* reactant complex of the gas-phase reaction Mo(cyclo[CH2CHCHCHCHCHCH])(CO)2 + SiF(OH)(OSiH3)2 → MoH(cyclo[CH2CHCHCHCHCHCH])(OSiF(OSiH3)2)(CO)2, singlet; second reactant: a molecular model of a silanol beside a fluoride; surface modeled: silica: ωB97X-D3(BJ) H-O distance (bond that the reaction breaks) 0.96 Å, H-O Mayer bond order (bond that the reaction breaks) 0.91, Mo-H distance (bond that the reaction forms) 2.84 Å, Mo-H Mayer bond order (bond that the reaction forms) 0.00, Mo-O distance (bond that the reaction forms) 2.29 Å, Mo-O Mayer bond order (bond that the reaction forms) 0.18
* transition state of the gas-phase reaction CoCp(CO) + SiF(OH)(OSiH3)2 → CoH(OSiF(OSiH3)2)Cp(CO), singlet path; second reactant: a molecular model of a silanol beside a fluoride; surface modeled: silica: ωB97X-D3(BJ) H-O distance (breaking bond) 1.37 Å, H-O Mayer bond order (breaking bond) 0.27, Co-H distance (forming bond) 1.48 Å, Co-H Mayer bond order (forming bond) 0.61, Co-O distance (forming bond) 1.94 Å, Co-O Mayer bond order (forming bond) 0.52